Calculated properties

With vdW-DF-cx, we obtain for ZrSe$_3$ (zirconium triselenide) in P2$_1$/m, No. 11 a vacuum level offset ΔE$_{vac}$ between the two sides of an isolated layer of 0.00 eV.
Calculations on SnS (tin(II) sulfide) in Pnma, No. 62 with vdW-DF-cx yield a vacuum level offset ΔE$_{vac}$ between the two sides of an isolated layer of 0.00 eV.
With rev-vdW-DF2, we obtain for InSbTe$_3$ in R3m, No. 160 a vacuum level offset ΔE$_{vac}$ between the two sides of an isolated layer of 0.36 eV.
With r2SCAN+D4, we obtain for Ga$_2$SeS in P$\bar{3}$m1, No. 164 a vacuum level offset ΔE$_{vac}$ between the two sides of an isolated layer of 0.22 eV.